First-principles data

Q: What does r²SCAN give for Lu4Cu3ZnSn4 [P-43m]?
A: The resistivity at 300 K of a square wire 8 nm wide in r2SCAN is 38.8 μΩ cm.

Q: What does r²SCAN give for a (113)-oriented OsRuReB6 surface [Ama2]?
A: The surface energy is 2.99 J/m2.